Computed values

PBEsol predicts that V2MoRe (F-43m) has a calculated band gap of 0.00 eV. SCAN predicts that L12 TaCo3 (biaxially strained by +1.5% in the (001) plane, cell otherwise fixed) has a calculated band gap of 0.00 eV. HSE12 gives tetragonal ordered Sn0.5Ge0.5O (P4mm, No. 99) a calculated band gap of 1.69 eV. DSH predicts that CaZnBr2 (R-3m) (on the lattice of CaHgBr2) has a calculated band gap of 3.98 eV.